Crystal & Space group & Case & Functional & Result \\
\hline
monoclinic CdGdO$_{2}$Br & P2$_{1}$/m, monoclinic & - & PBE+U & magnetic moment 1.4 μB/atom \\
PbZnTe$_{2}$ (lead zinc telluride) & - & ultrathin sheet & PBE0@PBE & calculated bandgap 2.3 eV \\
CsRb3V2F12 & P-4m2 & - & r2SCAN meta-GGA & calculated E$_{CBM}$ − E$_{VBM}$ over the mesh k-points only (may exceed the true E$_{g}$, taken as 0 if below 0.1 eV) 0.81 eV \\
trigonal RuNi$_{2}$Si$_{6}$ (ruthenium nickel silicide) & P$\bar{3}$m1, trigonal & - & DFT (PBE) & volume per atom 14 Å^3/atom \\